Calculated properties

When the V_Pt⁰ defect (site 3 of 4) in Pt₉FeZr₂ (P4/mmm) (24-atom supercell, referenced to the pure elements) is calculated with PET-OMat-S (machine-learned potential) (remark: not the ground state), the defect formation energy is 2.07 eV.
We ran r²SCANh on the La_Zr⁰ defect in TiZrLa₂O₇ (Imma) (cell size N_atoms = 44) and found that its calculated widest gap near the Fermi level is 3.586 eV, its net spin moment of the cell is 1 μB and its largest spin moment on one atom is 0.231 μB.